ferroelectric Pca2_1 Hf0.5Zr0.5O2(001) film sandwiched between N-terminated TiN(111) electrodes under short-circuit conditions, 8 cation planes thick, ordered alloy, rock-salt TiN strained to fit the film, abrupt single-domain model, polarization counted from cubic fluorite, with 1/2 O added and 1/2 H added for each outermost cation at its top interface, polarized toward the top interface | RPBE on r2SCAN+rVV10 geometries (remark: not checked against measurements; an electrode reconstructed) | through-thickness electric field in the film (positive along P, negative against it) 1.5 MV/cm
rhombohedral TiBaO3 (R3m, No. 160), Ta_Ti | r2SCAN | r_min(Ta–O), charge state q = 0 1.97 Å | displacement of Ta from the lattice site in charge state 0 0.12 Å
wurtzite GaN, Ca_Ga-Be_Ga complex, in its lowest form at each charge | HSE06 (remark: the pair may not be bound; its two charges lie on unlike sites or axes; not checked against measurements) | (1-/2-) defect level above the top of the valence band 1.44 eV | pressure derivative of the (-1/-2) level position above the valence-band maximum 8 meV/GPa | d[E_C − ε(-1/-2)]/dP 30 meV/GPa
clean W(110), Si atom (bonded to 3 Cl and Si; one of 2 alike) of intact adsorbed Si2Cl6, coverage 0.88 per nm² | r2SCAN+rVV10 (remark: at best metastable, as a reacted form is lower) | smallest bond length d(Si–Cl) 2.03 Å | largest bond length d(Si–Cl) 2.07 Å | interatomic distance between bonded Si atoms 2.33 Å | vertical distance above the highest heavy atom of the adsorbate-free surface 3.7 Å
gaseous V(C10H21O)3O (C10H21O has SMILES CC(C)(C)C(C)([O-])C(C)(C)C), from the crystal with space group C2/c, 4 formula units per primitive cell, an ordered model of a disordered crystal | rev-vdW-DF2 | permanent electric dipole moment (μ) 0.99 D | d_avg(V–O) 1.732 Å
amorphous gallium zinc oxide with an atomic Ga:Zn ratio of 5:1, Ga atom (with a share of the trapped electrons; neighbours O at 1.84, 1.89 and 1.92 Å; nearest metal Ga at 2.45 Å; 1.56 Å from the defect) at an O vacancy (charge 0; the missing O was bonded to 2 Ga and 1 Zn; nearest metals Ga at 1.6 Å, Ga at 1.6 Å, Zn at 2.3 Å, Ga at 2.9 Å and Ga at 3.2 Å) | r2SCAN (remark: a learned potential made the glass) | sphere-projected s population difference for the same atom (defective minus defect-free) 0.08
H abstraction from the dmbd ligand, Ru(dmbd)(CO)3* → Ru(CH3C(CH)C(CH2)CH3)(CO)3* + H*, on CO-covered Ru(10-15) (5.9 nm⁻²), 1.69 nm² cell, dmbd: 2,3-dimethylbutadiene | harmonic transition-state theory on RPBE//rev-vdW-DF2 (remark: any barrier to entering the layer is left out; may be too fast, as any rise to the separated fragments isn't counted) | log10 of the reactive sticking coefficient at 300 °C, neglecting site blocking by the layer -9.6
NbOI2-type NbOF2 monolayer, uniform polarization reversal at fixed lattice | r2SCAN+rVV10 (remark: not checked against measurements) | polarisation switching barrier 2.45 meV per 8-atom cell
zinc-blende GaAs (F-43m), interstitial Ti, charge +1, 3 unpaired electrons | HSE06 (partly with r2SCAN force constants) + T-matrix (remark: not checked against measurements; the defect's scattering is probably a little low; a charged defect's resonance can depend on the cell's size; leaves out scattering by the defect's spin or reorientation) | lowest resonant phonon-scattering frequency, sharp or broad, from the scattering phase shifts 3.7 THz
protonolysis reaction BCl2OCH3(g) + CH3OH(g) → BCl(OCH3)2(g) + HCl(g) | PW6B95-D3(BJ)//ωB97X-D3(BJ) | heat of reaction ΔH at 298 K -54.1 kJ mol⁻¹
α-quartz GeO2 (P3121), Ti on Ge's site, charge +1, spin 1/2, about C1 symmetry, nucleus: Ge with 4 O at 1.73 to 1.76 Å, 4.36 Å from the atom with the most spin | DD-PBE0 on HSE06 geometries (remark: a lower, rearranged state exists; the isotropic part lacks core polarization) | isotropic component of the germanium-73 hyperfine tensor 0.71 MHz | uniaxial part (A∥ − A_iso)/2 of the Ge-73 hyperfine tensor -0.01 MHz
gaseous SeH(hmds)⁻, doublet, anion of: (bis(trimethylsilyl)amido)hydridoselenium | ωB97X-D3(BJ) | distance between the central Se atom and a coordinating H atom 1.463 Å | Se–N separation 2.586 Å | angle subtended at Se by H and N 82 degrees